Ni3Zn3GaSb (Amm2), biaxially strained by +1.2% in the (001) plane by WC => calculated bandgap energy 0.00 eV
BaInAs (P3m1) by SevenNet-0+D3(BJ) (machine-learned potential) => bulk modulus B0 35 GPa
rock-salt BaTe, +3.6% strain along [001], no Poisson relaxation by GW (G0W0 from PBE) => calculated minimum vertical band gap 2.918 eV
BiCoS3 (P4mm) by r²SCAN => N(E) within ~0.2 eV of EF 0.761 states/eV per atom
rock-salt CaSe (Fm-3m), uniaxial strain ∥ [110]: +1.5% by GGA-PBE (remark: doubtful) => electron effective mass m* 0.41 m0
AlB2-type ScB2, uniaxial strain ∥ [1-100]: -1.5% by GGA-PBEsol (remark: without LO-TO splitting) => highest optical phonon frequency at Γ 820 cm⁻¹
CaCl2-type CaBr2 (Pnnm), +2.4% biaxial strain in the (100) plane by GGA-PBEsol (remark: without LO-TO splitting) => highest optical phonon frequency at Γ 200 cm⁻¹
BiSbSe3, sheet, -1% biaxial strain in its plane by GGA-PBE => electron affinity χ 4.90 eV
Ta7Co6B8 (P6/m) by GGA-PBE => enthalpy of formation -0.63 eV per atom
YAlO3 (R-3c), biaxially strained by +0.75% in the (0001) plane by GGA-PBEsol => length of lattice vector a 5.296 Å, c-axis lattice parameter 12.55 Å, volumetric mass density 5.357 g/cc, average nearest-neighbour interatomic distance 1.965 Å, shortest Al–neighbor distance in the first coordination shell 1.897 Å, maximum first-shell bond length around aluminum 1.897 Å; vs expt.: unstrained YAlO3 (perovskite, Pnma): density = 5.35 g/cm³ (from unit-cell volume)
HgMg3S3Se (P3m1) by GGA-PBE => cell volume per atom 25.0 A^3/atom
CoNi3Ge2Si2 (Pm) by WC => N(E) within ~0.2 eV of EF 0.302 states/eV per atom
insoluble anhydrite (CaSO4), biaxially strained by -0.5% in the (100) plane by GGA-PBEsol => electron effective mass m* 0.53 m0
Pb2HfTiO6 (I4/m), biaxially strained by -2.25% in the (001) plane by mBJ => calculated minimum vertical band gap 2.959 eV
ScIn7N8 (C2/m) by GGA-PBE => length of lattice vector a 21.70 Å, b lattice parameter 3.318 Å, c-axis lattice parameter 5.738 Å, volumetric mass density 7.752 g/cc, average nearest-neighbour interatomic distance 2.330 Å, interaxial angle β in the conventional cell 95.19 deg
InGaN2 (P3m1), uniaxial strain ∥ [0001]: -1% by GLLB-SC => electron effective mass m* 0.10 m0
PbO, 2D slab by PBE0@PBE => calculated bandgap energy 4.48 eV
SiSn (Cm) by revPBE => enthalpy of formation 0.37 eV per atom
SrSnO3 (R-3), uniaxial strain ∥ [0001]: -1% by PBE+D3 => energy relative to the unstrained structure 0.531 meV/atom, uniaxial stress (tension positive) -1.157 GPa
Pb2TiRuO6 (P4/mmm) by r²SCAN (remark: doubtful) => maximum site-projected spin moment 1.092 μB
Sn2GeSeTe2 (P3m1) by GGA-PBE (remark: without LO-TO splitting) => highest optical phonon frequency at Γ 155 cm⁻¹
TiMoAl6 (P4/mmm) by r²SCAN => N(E) within ~0.2 eV of EF 0.250 states/eV per atom
β-Sn3N4, uniaxial strain ∥ [0001]: -1% by GGA-PBEsol => cell volume per atom 16.5 A^3/atom
Ta2VC3 (C2/c), +1.12% shear strain between [100] and [010] by GGA-PBEsol => N(E) within ~0.4 eV of EF 0.438 states/eV per atom, energy relative to the unstrained structure 0.794 meV/atom, shearing stress (τ) 2.253 GPa
InI (Cmcm) by HSE06@PBE => calculated bandgap energy 1.68 eV
rhombohedral LaAlO3 by GGA-PBE (remark: without LO-TO splitting) => highest optical phonon frequency at Γ 727 cm⁻¹
BaSrRu2O6 (Amm2), uniaxial strain ∥ [100]: +0.8% by GGA-PBEsol => length of lattice vector a 7.520 Å, b lattice parameter 3.244 Å, c-axis lattice parameter 10.28 Å, volumetric mass density 6.927 g/cc, average nearest-neighbour interatomic distance 2.112 Å, shortest Sr–neighbor distance in the first coordination shell 2.531 Å
TaMo5 (P2/m) by PET-OMAD-S (machine-learned potential) => cell volume per atom 15.7 A^3/atom
MgCd2Te3 (P3m1) by GGA-PBEsol => length of lattice vector a 4.584 Å, c-axis lattice parameter 22.38 Å, volumetric mass density 5.153 g/cc, average nearest-neighbour interatomic distance 2.800 Å, shortest Mg–neighbor distance in the first coordination shell 2.789 Å, maximum first-shell bond length around magnesium 2.790 Å
PtTaVS6, 2D slab by r²SCAN (remark: doubtful: it includes the strain energy of another functional's geometry) => enthalpy of formation -0.81 eV per atom
RuTiSn (P63/mmc) by PET-OMat-S (machine-learned potential) (remark: without LO-TO splitting) => highest optical phonon frequency at Γ 276 cm⁻¹
WC-type MoN (P-6m2) by PW91 => N(E) within ~0.2 eV of EF 0.561 states/eV per atom, ⟨vF⟩ 6.131 10⁵ m/s